Simulation summary

Rh2NiAl4 in #166, neutral Ni self-interstitial, periodic cell with 28 atoms | PBEsol | DOS near EF (about ±0.4 eV) 0.335 states/eV per atom
Mo8Cr in #139, (1 0 0) surface, 9.3 Å thick film | r2SCAN | mean nearest-neighbor separation 2.571 Å | distance between the top and bottom atomic planes of the slab 7.496 Å | smallest interatomic separation 2.462 Å
MgZrSb2 in #164, Mg-site Cu, 1 of 9 replaced | vdW-DF-cx (remark: doubtful: it includes the strain energy of another functional's geometry) | substitutional energy 1.2 eV
Cr2HfZrN4 in #160, N-site C (site 4 of 8), 4.17% C-doped | PBEsol | DOS near EF (about ±0.4 eV) 0.375 states/eV per atom | degree of spin polarisation around EF 2.53 % | total spin magnetic moment of the cell 25.02 μ_B | largest local spin magnetic moment μ_spin 2.027 μ_B
Sr3LaAg2Zn2 in #8 | PET-MAD-S 1.6 (machine-learned potential) | G_VRH 15.16 GPa | E_VRH 39.50 GPa | highest Gamma-point phonon wavenumber of the calculated cell 138.4 cm^-1 | energy of mixing ΔE_mix (reference states: Sr2AgZn and La2AgZn, both in space group Amm2) 10.87 meV/atom | VRH Poisson's ratio 0.303 | isotropic aggregate VP 3.219 km s⁻¹
ScV2 in #139 | LDA (remark: doubtful: it includes the strain energy of another functional's geometry) | enthalpy of formation 0.2 eV atom⁻¹
KNa2PO3S in #8, neutral S-on-P antisite, 32-site supercell, all Δμ = 0 relative to the elemental phases | MACE-MPA-0 (machine-learned potential) | ΔEf 3.8 eV
Pb8SSe7 in #47, neutral Pb monovacancy (site 2 of 4), 32-site supercell, all Δμ = 0 relative to the elemental phases | PET-OMAD-S (machine-learned potential) | ΔEf 1.7 eV
AgAl in R-3m, Cd substituting for Al (next to 3 Ag and 9 Al), 1 in 16 | PBEsol | DOS near EF (about ±0.4 eV) 0.294 states/eV per atom
FeB-type ZrGe, Ge-site As, 1 of 16 replaced | r2SCAN | a 7.091 Å | cell length b 3.927 Å | unit cell dimension c 5.409 Å | mean distance between the dopant and its 9 nearest neighbours 2.810 Å | relative change in volume per atom 0.126 %
Y3RuAl3Sn2 in #157, neutral Y monovacancy, periodic cell with 27 atoms | r²SCAN+rVV10+SOC | DOS near EF (about ±0.4 eV) 0.422 states/eV per atom
alpha-BaHfP2O8 | HSE06 | a 8.640 Å | cell length b 5.304 Å | unit cell dimension c 7.913 Å
GaAl7P8 in #156, neutral P monovacancy (site 4 of 8), periodic cell with 64 atoms | B1WC | computed energy gap between occupied and unoccupied states 0.000 eV
Hf5Ge3 in #193, Hf-site La (8-fold site), 1 of 20 replaced | optPBE-vdW | DOS near EF (about ±0.4 eV) 0.571 states/eV per atom
RaB2PbO6 in R-3, neutral H interstitial, 40-atom cell | HSE06 | maximum host-atom displacement Δr_max 0.132 Å
SnGe5Te6 in #6, neutral Te monovacancy (site 3 of 4), 24-site supercell, all Δμ = 0 relative to the elemental phases | PBEsol | ΔEf 1.9 eV